Randomly placed Rh vacancies in RhSi [Pnma] (3.0 per 100 lattice sites, or 6% of the Rh sites) was studied in PBEsol, where its typical dNN(Rh–Rh) equals 2.85 Å, its typical dNN(Rh→Si) equals 2.40 Å and its typical dNN(Si–Si) equals 2.64 Å.
Randomly placed Al atoms on Rh sites in RhAl [Pm-3m] (11.8 per 100 lattice sites, or 24% of the Rh sites) was studied in PBEsol (remark: a cell changed shape, which a film might not allow), where its typical dNN(Rh–Rh) equals 2.95 Å, its typical dNN(Rh→Al) equals 2.53 Å and its typical dNN(Al–Al) equals 2.66 Å.